Simulation summary

Calculations on Pb7ZnTe8 (Pmmm, No. 47) with PET-OMAD-S (machine-learned potential) (remark: doubtful: the cell is unstable against strain in DFT) yield a polycrystalline shear modulus in the Voigt-Reuss-Hill approximation of 17.17 GPa, a Young's modulus E in the Hill approximation of 45.39 GPa, a Hill-averaged Poisson ratio of 0.321, a longitudinal sound velocity vl (polycrystalline) of 2.821 km s⁻¹, a transverse wave speed cT in a polycrystalline solid of 1.447 km s⁻¹ and a Debye characteristic temperature from elastic data of 151.8 K. Calculations on BaZrN2O8 (P-3m1) with SevenNet-l3i5 (machine-learned potential) yield a polycrystalline shear modulus in the Voigt-Reuss-Hill approximation of 48.09 GPa, a Young's modulus E in the Hill approximation of 122.7 GPa, a C11 of 179.2 GPa, a C12 of 80.56 GPa, a C13 of 51.00 GPa and a C33 of 121.6 GPa. With GGA-PBEsol, we obtain for CsRbSe (F-43m, No. 216) a polycrystalline shear modulus in the Voigt-Reuss-Hill approximation of 5.73 GPa, a Young's modulus E in the Hill approximation of 15.19 GPa, a C11 of 24.63 GPa, a C12 of 9.39 GPa and a C44 of 4.73 GPa. With r2SCAN meta-GGA, we obtain for BiInSe2 (R-3m, No. 166) a polycrystalline shear modulus in the Voigt-Reuss-Hill approximation of 22.06 GPa, a Young's modulus E in the Hill approximation of 55.28 GPa, a C11 of 76.54 GPa, a C12 of 21.75 GPa, a C13 of 27.05 GPa and a C33 of 42.25 GPa. Calculations on In3AlN3Sb (Cm, No. 8) with PET-OMat-S (machine-learned potential) yield a polycrystalline shear modulus in the Voigt-Reuss-Hill approximation of 38.74 GPa, a Young's modulus E in the Hill approximation of 101.8 GPa, a Hill-averaged Poisson ratio of 0.314, a longitudinal sound velocity vl (polycrystalline) of 4.842 km s⁻¹, a transverse wave speed cT in a polycrystalline solid of 2.522 km s⁻¹ and a Debye characteristic temperature from elastic data of 319.2 K. With MACE-MPA-0 (machine-learned potential), we obtain for VWRhNi (Pmmm, No. 47) a polycrystalline shear modulus in the Voigt-Reuss-Hill approximation of 105.2 GPa, a Young's modulus E in the Hill approximation of 277.5 GPa, a Hill-averaged Poisson ratio of 0.319, a longitudinal sound velocity vl (polycrystalline) of 5.698 km s⁻¹, a transverse wave speed cT in a polycrystalline solid of 2.937 km s⁻¹ and a Debye characteristic temperature from elastic data of 411.3 K. Calculations on ordered Cd0.5Hg0.25Zn0.25S (P3m1, No. 156) with PET-MAD-S 1.6+D3(BJ) (machine-learned potential) yield a polycrystalline shear modulus in the Voigt-Reuss-Hill approximation of 16.56 GPa, a Young's modulus E in the Hill approximation of 45.72 GPa, a C11 of 83.22 GPa, a C12 of 52.98 GPa, a C13 of 48.56 GPa and a C33 of 108.8 GPa. Calculations on Sr2MgCrO6 (I4/m, No. 87) with PET-OMAD-S (machine-learned potential) yield a polycrystalline shear modulus in the Voigt-Reuss-Hill approximation of 58.58 GPa, a Young's modulus E in the Hill approximation of 154.3 GPa, a Hill-averaged Poisson ratio of 0.317, a longitudinal sound velocity vl (polycrystalline) of 6.557 km s⁻¹, a transverse wave speed cT in a polycrystalline solid of 3.393 km s⁻¹ and a Debye characteristic temperature from elastic data of 503.3 K. Calculations on GaB3Sb3As (Pmm2, No. 25) with PET-MAD-S 1.6 (machine-learned potential) yield a polycrystalline shear modulus in the Voigt-Reuss-Hill approximation of 67.44 GPa, a Young's modulus E in the Hill approximation of 162.4 GPa, a Hill-averaged Poisson ratio of 0.204, a hardness (Vickers, empirical estimate) of 10.18 GPa, a longitudinal sound velocity vl (polycrystalline) of 5.551 km s⁻¹ and a transverse wave speed cT in a polycrystalline solid of 3.385 km s⁻¹. With PET-OMat-S (machine-learned potential), we obtain for Mg2NiPd (Fm-3m, No. 225) a polycrystalline shear modulus in the Voigt-Reuss-Hill approximation of 21.00 GPa, a Young's modulus E in the Hill approximation of 58.57 GPa, a C11 of 94.63 GPa, a C12 of 91.86 GPa, a C44 of 63.48 GPa and a Hill-averaged Poisson ratio of 0.395. With MACE-MPA-0 (machine-learned potential), we obtain for ordered In0.6Al0.4P0.6Sb0.4 (Imm2, No. 44) a polycrystalline shear modulus in the Voigt-Reuss-Hill approximation of 26.27 GPa, a Young's modulus E in the Hill approximation of 69.11 GPa, a maximum zone-centre phonon frequency ω_max of the modelled cell of 397.1 cm⁻¹, a Hill-averaged Poisson ratio of 0.316, a hardness (Vickers, empirical estimate) of 3.967 GPa and a longitudinal sound velocity vl (polycrystalline) of 4.650 km s⁻¹. With MACE-MPA-0 (machine-learned potential), we obtain for Bi3AlO (Pm-3m) a polycrystalline shear modulus in the Voigt-Reuss-Hill approximation of 9.04 GPa, a Young's modulus E in the Hill approximation of 26.06 GPa, a C11 of 99.47 GPa, a C12 of 60.43 GPa, a C44 of 5.09 GPa and a Hill-averaged Poisson ratio of 0.441.